Formula	Space group	Theory	Remark	Result
AsNb₆Sn	Pm-3, cubic	r2SCAN+rVV10	-	volume 17.6 Å^3/atom
HfNNbOS₂	P2₁, monoclinic	DD-r2SCANH with spin-orbit coupling	-	bandgap difference (lowest direct − fundamental, DD-r2SCANH) 0.32 eV
InS₆Sb₃	Cmc2₁, orthorhombic	r2SCAN with the gap of HSE06, with independent particles	-	largest principal value of the long-wavelength refractive index n∞ 3.26; effective single-oscillator energy 3.9 eV
ScNbO4	I41md	DFT-r2SCAN	without LO-TO splitting	highest-frequency Γ mode without LO–TO splitting 822 cm^-1
Cu₂Se₂SnTe₂Zn (100)	C2, monoclinic	r2SCAN+rVV10	-	surface energy 0.45 J/m^2
F₆Na₂Ti	R3, rhombohedral	DFT-r2SCAN	-	piezoelectric d coefficient for hydrostatic loading 3.1 pC/N; lowest eigenvalue of the piezoelectric strain tensor d_3jk (field along polar axis 3) -1.5 pC/N; maximum shear-mode piezoelectric charge coefficient 10.1 pC/N; largest squared coupling factor of the thickness-shear mode 2.7 %
Cs2GeSbS4I	P21	r2SCAN+rVV10	-	volume 33.6 Å^3/atom
CaLi₂O₄	C2/m, monoclinic	the Bethe-Salpeter equation for an X-ray absorption spectrum (on r2SCAN's bands)	-	X-ray absorption cross section at the first maximum of the oxygen K edge from the Bethe–Salpeter equation 5.44 Mb